1. EuNi$_4$B$_4$ (P4$_2$/n, #86): GGA-PBE density ρ 7.35 g cm⁻³, energy above the lowest-energy combination of other phases 51 meV per atom, crystal binding energy relative to isolated atoms 5.46 eV per atom, D(E$_F$) 0.57 per eV per atom
2. Ruddlesden–Popper SrNd$_2$Al$_2$O$_7$: r²SCAN atomic volume 12 Å3/atom
3. PdSe$_2$Br$_6$ (P$\bar{1}$, #2), start: r²SCAN: G₀W₀@r2SCAN lowest direct QP gap from one-shot GW starting from r2SCAN 2.50 eV, minimum direct gap minus fundamental gap from G0W0 on top of r2SCAN 0.06 eV
4. CuZn$_2$AlSe$_4$ (I$\bar{4}$2m, #121): HSE theoretical bandgap energy 2.2 eV
5. orthorhombic (AsBr2Cl2)(BrCl2) (Cmm2): r2SCAN+D4 density ρ 2.82 g cm⁻³
6. U$_3$Si$_2$ (triuranium disilicide) (P4/mbm, #127): r²SCAN density ρ 11.68 g cm⁻³, crystal binding energy relative to isolated atoms 5.42 eV per atom, D(E$_F$) 1.19 per eV per atom; vs measured: density 12.2 g/cm³ (tetragonal, theoretical density)
7. Li$_2$NiN (P6/mmm, #191): r²SCAN spin polarization ratio at the Fermi energy (absolute value) 4 %, E(lowest non-FM order) − E(FM) 0.0 meV per magnetic atom
8. KNaAl$_2$S$_4$ (I$\bar{4}$, #82): HSEsol enthalpy of formation -1.4 eV per atom
9. Ti$_3$Cu$_4$Si$_4$ (Immm, #71): r²SCAN enthalpy of formation -0.5 eV per atom
10. BaSr(BH$_4$)$_3$Cl (Cmcm, #63): r²SCAN density ρ 2.16 g cm⁻³, crystal binding energy relative to isolated atoms 3.51 eV per atom
11. Rb$_3$TlY$_2$O$_6$ (C2/m, #12): HSE theoretical bandgap energy 3.3 eV
12. Na$_2$Mn$_3$Cl$_8$ (R$\bar{3}$m, #166): r2SCAN+U+rVV10 enthalpy of formation -1.8 eV per atom
13. TbAsS (Pnma, #62): r²SCAN density ρ 7.03 g cm⁻³, energy above the lowest-energy combination of other phases -73 meV per atom, D(E$_F$) 0.00 per eV per atom
14. CsGeCl$_3$ (cesium germanium chloride) (P6$_3$mc, #186): HSEsol atomic volume 35 Å3/atom
15. Zr$_9$Os$_8$Cl$_2$ (P$\bar{4}$m2, #115): GGA-PBE density ρ 10.93 g cm⁻³, crystal binding energy relative to isolated atoms 7.32 eV per atom, D(E$_F$) 0.24 per eV per atom
16. Ba$_2$LaBiO$_6$ (R$\bar{3}$, #148): r2SCANh theoretical bandgap energy 3.7 eV; vs measured: Ba2LaBiO6 (phase not stated): optical gap 1.77 eV (powder, square-root (indirect-type) extrapolation, diffuse reflectance)
17. NaAgMnCl$_4$ (P2/m, #10): r2SCAN+U+rVV10 density ρ 3.32 g cm⁻³, energy above the lowest-energy combination of other phases 16 meV per atom
18. CsK$_2$LiSn$_4$ (Cmcm, #63): r²SCAN magnetic moment 0.0 μB per atom
19. MnSeO3 (Pnma): r2SCAN+U+rVV10 max. AM spin splitting 0.10 eV, mean altermagnetic spin-splitting energy ⟨ΔE⟩ 0.011 eV, energy gain of the most stable altermagnetic configuration over the lowest non-altermagnetic one 3.0 meV per magnetic atom
20. HfSe$_2$S$_3$ (P2$_1$/m, #11): r2SCAN+rVV10 enthalpy of formation -0.7 eV per atom
21. LiLaCdAs$_2$ (P3m1, #156): r²SCAN enthalpy of formation -1.1 eV per atom
22. CrTh$_2$VS$_6$ (P2$_1$/m, #11): r²SCAN enthalpy of formation -1.8 eV per atom
23. K$_2$AgAuCl$_6$ (P2$_1$/c, #14): r2SCAN+rVV10 enthalpy of formation -1.3 eV per atom
24. Ba$_2$Nb$_3$O$_9$ (P4/mmm, #123): r²SCAN (remark: the magnetic order is undecided) maximum magnetic moment on an individual atom 0.08 μB, magnetization 0.03 T, spin polarization ratio at the Fermi energy (absolute value) 13 %, E(lowest non-FM order) − E(FM) 3 meV per magnetic atom
25. TaNbI8 (Cc): r2SCAN+D4 atomic volume 37 Å3/atom
26. MgFeOF3 (Cc): r2SCAN+U enthalpy of formation -2.9 eV per atom
27. W$_2$NiP$_3$ (C2/m, #12): r²SCAN density ρ 10.26 g cm⁻³, energy above the lowest-energy combination of other phases 45 meV per atom, crystal binding energy relative to isolated atoms 5.56 eV per atom, D(E$_F$) 0.37 per eV per atom
28. Tl$_2$Ba$_3$Se$_4$ (P$\bar{3}$m1, #164): r2SCAN+rVV10 shear modulus 18.5 GPa, elastic modulus (E) 46.7 GPa
29. BaZnGe (P6$_3$/mmc, #194): r²SCAN enthalpy of formation -0.6 eV per atom
30. Tl$_2$BiInS$_4$ (C2/c, #15): r2SCAN+rVV10 atomic volume 25 Å3/atom
31. NaAu$_3$S$_2$ (R$\bar{3}$m, #166): r2SCAN+rVV10 atomic volume 25 Å3/atom
32. Tl$_2$GaAlTe$_4$ (I$\bar{4}$2m, #121): r²SCAN magnetic moment 0.0 μB per atom